Computed values

Al₂LiO₄ (Fd-3m), (311) facet; DFT-r2SCAN; γ_surf: 1.1 J/m^2
L12 CuNi₃, (221) facet; DFT-r2SCAN; γ_surf: 2.2 J/m^2
Mg₅Si (Cmcm); DFT-r2SCAN; mass per unit volume: 1.88 g/cc; ΔE vs. competing phases: 29 meV/atom; crystal binding energy relative to isolated atoms: 2.28 eV per atom; density of states at the Fermi energy: 0.24 per eV per atom
Mo₃N₂ (R-3m); DFT-r2SCAN; heat of formation: -0.4 eV per atom
SrNb2O5 (Amm2); DFT-r2SCAN; mass per unit volume: 5.40 g/cc; ΔE vs. competing phases: 41 meV/atom; crystal binding energy relative to isolated atoms: 6.59 eV per atom; density of states at the Fermi energy: 0.15 per eV per atom
Co5Ni3 (Pm-3m); DFT-r2SCAN; maximum magnetic moment on an individual atom: 2.10 μ_B; saturation magnetization: 1.56 T; absolute value of the spin polarization at EF: 74 %; ferromagnetic stabilization energy relative to the lowest competing magnetic order: 21 meV per magnetic atom
CoCu₂O₂ (Cccm); r2SCAN+U; calculated minimum direct energy gap: 1.54 eV
LiFeCr4S8 (P-1); DFT-r2SCAN; magnetization M: 0.5 μB per atom
Y2Mg2O5 (P21/m); DFT-r2SCAN; mass per unit volume: 4.50 g/cc; ΔE vs. competing phases: 70 meV/atom; crystal binding energy relative to isolated atoms: 6.28 eV per atom
Fe₃O₁₂H₅P₂ (Cm); r2SCAN+U+rVV10; heat of formation: -1.7 eV per atom
Sc₃Ge₂ (I4/mcm); PET-OMat, harmonic, on a structure that the potential relaxed and DFT didn't; minimum optical mode frequency at Γ from a machine-learning force field (MLFF, imaginary modes negative): 63 1/cm; ML-potential frequency of the top Gamma-point phonon excluding the LO shift: 324 1/cm; minimum phonon frequency over cell-doubling q-points with a machine-learned interatomic potential (negative values denote imaginary frequencies): 36 1/cm; largest imaginary phonon frequency from a machine-learning potential (given as negative, 0 if none): 0 1/cm; highest phonon wavenumber calculated with a machine-learning force field: 324 1/cm; first moment of the normalised phonon DOS from a machine-learned potential: 168 1/cm
GeTeS4 (P63/mmc); r2SCAN+rVV10; heat of formation: 0.1 eV per atom